We ran PBEsol ΔSCF on r²SCAN+rVV10 geometries on a surface Hf atom (bonded to 5 O, and to C of the adsorbate; 1.8 Å below the adsorbate-free surface's top heavy atom) beside intact adsorbed CH2 on hydroxylated m-HfO₂(1̄11) with terminal and bridging OH coverages of 2.3 and 2.3 nm⁻² (at a coverage of 0.76/nm²) (remark: its lab check passed, but had no case like this; at best metastable, as a reacted form is lower; a bond of the surface opens; less sure for a transition metal in a compound) and found that its Hf 4f7/2 binding energy shift relative to the substrate peak is -0.22 eV.